Computed values

Crystal	System	Theory	Remark	Result
clean Al(111)	C atom (in C11H10Co2O5; bonded to 3 H and C; one of 3 alike) of the adsorbed product of the step CCTBA → CO* + C11H10Co2O5* (CCTBA dissociates at its Co-C bond), surface coverage 0.91 nm⁻²	PBEsol ΔSCF on r2SCAN+rVV10 geometries	not checked against measurements; the product may have lower forms	core-level C 1s binding-energy shift (relative to C bonded to 3 H and C in gaseous CCTBA, after adding the adsorbate-free surface's work function) -1.77 eV
gaseous Co(MeCp)2	name: bis(methylcyclopentadienyl)cobalt	G0W0@ωB97X-D3(BJ)//ωB97X-D3(BJ)	not checked against measurements	vertical ionization energy from occupied level 7 (counted from the HOMO, degenerate levels as one) 8.4 eV; vertical ionization energy from occupied level 8 (counted from the HOMO, degenerate levels as one) 8.5 eV; vertical ionization energy from occupied level 9 (counted from the HOMO, degenerate levels as one) 8.6 eV; vertical ionization energy from occupied level 10 (counted from the HOMO, degenerate levels as one) 8.8 eV; vertical ionization energy from occupied level 11 (counted from the HOMO, degenerate levels as one) 8.8 eV; vertical ionization energy from occupied level 12 (counted from the HOMO, degenerate levels as one) 8.9 eV
a-SiCN:H (21 at.% H, Si46N32C26H28)	reaction Si-H + H2 → Si-H + H2 of one molecule with one Si-H bond, d(Si–H) = 1.46 Å at one site picked for a low product energy, attacked Si coordination 1 H + 2 N + 1 C, leaving H coordination 1 Si	PBE0-D3(BJ) on r2SCAN+rVV10 geometries	not checked against measurements; the glass is a bond-switching model; this glass's gap and easiest reactions may be those of defects	energy of the pre-reaction complex relative to the gas-phase molecule and the bare glass -0.17 eV
HCHO* → CH2* + O* on Mo(110) already carrying 6.2 × 10¹⁴ I adatoms/cm²	1.12 nm² surface supercell	harmonic transition-state theory on RPBE//rev-vdW-DF2	-	decadic logarithm of the forward rate coefficient in s⁻¹ at 200 °C 9.5; decadic logarithm of the forward rate coefficient in s⁻¹ at 300 °C 10.2; decadic logarithm of the forward rate coefficient in s⁻¹ at 400 °C 10.7; base-10 logarithm of the per-site reverse rate constant in s⁻¹ at 300 °C and unit coverages -6.2
Ge(100)-(2×1):Br with one Br per dimer atom	etch step (*Ge)2(*GeBr)GeBr + HF(g) → (*Ge)2(*GeBr)GeF + HBr(g) (HF replacing Br), 1.28 nm² supercell	transition-state theory on HSE06-D3(BJ)//r2SCAN+rVV10 with a CCSD(T) cluster correction	r2SCAN+rVV10 missed its lab check on barriers	log10(r/s⁻¹) for barrier crossing per vacant site from the gas at 1 Torr and 25 °C -17.6; log10(r/s⁻¹) for barrier crossing per vacant site from the gas at 1 Torr and 250 °C -8.8; log10(r/s⁻¹) for barrier crossing per vacant site from the gas at 1 Torr and 600 °C -3.9; log10 k (k in s⁻¹, reaction from the adsorbed state, 25 °C) -9.8
tetragonal GeO2	Ge-site Fe (Fe_Ge)	r2SCAN	-	Bader charge of the Fe atom in charge state +1 2.02 e; Bader charge of the Fe atom in charge state 0 1.87 e; Bader charge of the Fe atom in charge state -1 1.94 e
amorphous In-Zn oxide (In:Zn = 1:5)	In atom (bonded to 6 O; 3.60 Å from the defect) at an O vacancy holding one H (charge +1; as H on metal; the missing O was bonded to 4 Zn; nearest metals Zn at 1.9 Å, Zn at 2.0 Å, Zn at 2.0 Å, Zn at 2.6 Å and In at 3.0 Å)	LAK on r2SCAN geometries	such values missed their lab check, which had only other elements; a learned potential made the glass	nuclear quadrupole interaction constant C_Q(¹¹⁵In) -100 MHz
amorphous InGaZnO_x (In/Ga/Zn molar ratio 2/1/3)	O atom (bonded to 2 Ga and 1 Zn; to 1 In, 2 Ga and 1 Zn without the defect; 3.49 Å from the defect) at an O vacancy (charge +2; the missing O was bonded to 3 In and 1 Ga; nearest metals In at 2.2 Å, In at 2.3 Å, In at 2.5 Å, Ga at 2.6 Å and Ga at 3.1 Å)	LAK on r2SCAN geometries	such values missed their lab check; a learned potential made the glass	oxygen-17 quadrupolar coupling C_Q -3.76 MHz